[HSE06-D3(BJ)//r2SCAN+rVV10 with a CCSD(T) cluster correction] amorphous SiO2 with 4.1 OH per nm², etch step (*O)Si(OH)3 + HCOOH(g) → *OH + Si(OCHO)(OH)3(g) (HCOOH breaking the last Si-O back bond; once the site has reacted with 2 H2O), at the Si that starts bonded to O at 1.61, O at 1.61, O at 1.63 and O at 1.65 Å, whose 1.63 Å bond breaks, 1.45 nm² cell (remark: r2SCAN+rVV10 missed its lab check on barriers; a higher saddle may lie on the way; one patch of a glass that a learned potential made; one site of one small amorphous model; the surface is metastable, as it has a lower form): activation energy from the adsorbed state = 1.91 eV, transition-state energy relative to the separated reactants = 0.98 eV, energy barrier for the back reaction from the adsorbed product complex = 1.40 eV, overall reaction barrier, taken as the greatest climb from any state to a later one on the energy profile including desorption = 1.91 eV
[HSE06-D3(BJ)//r2SCAN+rVV10] otherwise H-covered Si(001)-2×1, reaction SbH3(g) → SbH2* + H* (dissociative adsorption; SbH2 goes to the Ge atom and H to the Si atom) at the two atoms of one dimer (bare Si and bare Ge), 2.36 nm² cell (remark: r2SCAN+rVV10 missed its lab check on barriers): activation energy from the adsorbed state = 0.45 eV, transition-state energy relative to the separated reactants = -0.62 eV, reverse activation barrier Ea(rev) = 2.06 eV
[ωB97M-V//r2SCAN+rVV10 with a CCSD(T) cluster correction] Si(100)-(2×1) slab fully H-capped at the dimers, one H per dimer atom, etch step (*Si)2(*SiH)SiH + HF(g) + HF(g) → (*Si)2(*SiH)SiF + HF(g) + H2(g) (HF replacing H, with a second HF as the proton's relay), periodic surface cell, 1.18 nm² in area (remark: r2SCAN+rVV10 missed its lab check on barriers): activation energy from the adsorbed state = 1.62 eV, transition-state energy relative to the separated reactants = 1.17 eV, energy barrier of the back reaction from the adsorbed products = 2.50 eV
[HSE06-D3(BJ)//r2SCAN+rVV10] amorphous Al₂O₃ with 7.2 OH/nm², reaction C4H10O3P* + H* → C4H10 + HO3P* at a full inhibitor layer of butylphosphonic acid (bound by BuPO3H2 + OH* → PC4H10O3* + H2O; 5.4 per nm²), 1.11 nm² of surface per supercell (remark: r2SCAN+rVV10 missed its lab check on layers' densities and losses; a higher saddle may lie on the way; one patch of a glass that a learned potential made; other bonds change too; the slab has a lower form): energy barrier to reaction = 3.46 eV
[rev-vdW-DF2//r2SCAN+rVV10] NH₂/NH-terminated a-Si₃N₄ (4.3 NH₂ nm⁻², 4.3 NH nm⁻²), etch step (*N)2(*NH)Si(NH2) + HF(g) + HF(g) → (*N)(*NH)SiF(NH2) + *NH + HF(g) (HF breaking the Si-N back bond (to *N), with a second HF as the proton's relay), Si center with Si-N distances of 1.71, 1.71, 1.81 and 1.85 Å before reaction, 1.81 Å bond cleaved, 1.16 nm² simulation cell (remark: r2SCAN+rVV10 missed its lab check on barriers; a higher saddle may lie on the way; a lower adsorbed state, with the proton already passed, may exist; a proton is already shared or passed in the adsorbed state; its edge-sharing tetrahedra may be unusually reactive; one patch of a glass that a learned potential made; one site of one small amorphous model; the surface is metastable, as it has a lower form): activation energy from the adsorbed state = 1.51 eV
[HSE06-D3(BJ)//r2SCAN+rVV10] amorphous HfO2 with 6.7 F per nm², reaction F* + BuSH → SBu* + HF (BuSH = butanethiol), 1.19 nm² cell (remark: r2SCAN+rVV10 missed its lab check on barriers; includes a rearrangement of the surface; one patch of a glass that a learned potential made; the slab has a lower form): activation barrier from the adsorbed state = 1.38 eV